Computed values

Calculations on Hf₃Ir₅B₂ (space group P4/mbm) (r2SCAN structure) with r²SCAN + SOC + Boltzmann transport with a constant mean free path (remark: the same calculation in r2SCAN missed its lab check; a component's sign depends on the scattering that is assumed; so anisotropic that a polycrystal's value can lie far from the mean; numerically unsure, as it hardly conducts in one direction) yield a normal Hall coefficient at 295 K (low field along a, negative for n-type conduction) of -0.623 ×10⁻¹⁰ m³/C, a normal Hall coefficient at 295 K in a weak magnetic field parallel to c (negative for n-type conduction) of -183 ×10⁻¹⁰ m³/C and a direction-averaged ordinary low-field Hall coefficient RH at 295 K (negative for electrons) of -61.4 ×10⁻¹⁰ m³/C. Calculations on the Al(CH3)Cl2* fragmentation step giving AlCl2* + CH3* on an Cu(111) slab with rev-vdW-DF2 (remark: this method puts whole depositions too far uphill) yield a reaction energy E_rxn, non-interacting separate adsorbates of 0.52 eV. With LDA, we obtain for lanthanum-doped tetragonal Hf₀.₅Zr₀.₅O₂ (space group P42/nmc) with La on 12.5% of its cation sites and compensating vacancies on 3.12% of its O sites (clamped to the polar phase's (001) plane at 0% biaxial strain, in its own lowest orientation, one quasi-random Hf14Zr14La4O62 cell) (remark: not checked against measurements; the tetragonal cell is distorted, and is tetragonal only on average) an average ion-clamped dielectric constant ε∞ of 5.28. With HSE06 on r²SCAN+rVV10 geometries, we obtain for polar orthorhombic (Pca21) Hf₀.₅Zr₀.₅O₂ with Te on 6.25% of the cation sites (stress-free, one quasi-random Hf15Zr15Te2O64 cell) (remark: not checked against measurements) a calculated electronic band gap (counting any defect levels) of 4.5 eV.